Simulation summary

OH-terminated amorphous HfO2 (6.7 OH nm⁻²), reaction O-H* + ZrCl4 → O-ZrCl3* + HCl at a full inhibitor layer of (dimethylamino)trimethylsilane (bound by SiMe3(NMe2) + H* → SiC3H9* + C2H7N; 2.5 per nm²), less one molecule per cell,, A = 1.19 nm², P = 10 Pa
functional: transition-state theory on r2SCAN+rVV10
remark: not checked against measurements; one patch of a glass that a learned potential made; with estimated vibrations
log₁₀ of the net reaction rate per surface site (s⁻¹) at 150 °C, side reactions ignored: 2.7
log₁₀ of the net reaction rate per surface site (s⁻¹) at 250 °C, side reactions ignored: 4.1
log₁₀ of the net reaction rate per surface site (s⁻¹) at 350 °C, side reactions ignored: 4.1